Simulation summary

DFT (r2SCAN) run on Y4N2S3 (C2/m, #12) finished: mean electron mass = 1.10 electron masses
r2SCAN+rVV10 run on Ta3SeI3Br4 (P3m1, #156) finished: mean electron mass = 2.10 electron masses
r2SCAN+U run on NaUVO5 (C2/c) finished: mean electron mass = 5.40 electron masses
r2SCAN+rVV10 run on GaUCl6 (C2/m, #12) finished: mean electron mass = 9.70 electron masses